## zinc-blende GaAs (F-43m), Cr on Ga's site, charge 0, spin 3/2, about C3v symmetry
PBEsol on HSE06 geometries results
integrated spin density summed over all As sites: -0.37 electrons
integrated spin density summed over all Cr sites: 3.25 electrons
integrated spin density summed over all Ga sites: 0.13 electrons